Simulation summary

formula, symmetry, case, functional, "nearest-neighbour Au–Se distance, charge state +1 [angstrom]", "nearest-neighbour Au–Zn distance, charge state 0 [angstrom]", "nearest-neighbour Au–Zn distance, charge state -1 [angstrom]"
Zn7MgSe8, F-43m, "interstitial gold, ordered phase of the alloy", DFT (r2SCAN), 2.41, 2.51, 2.45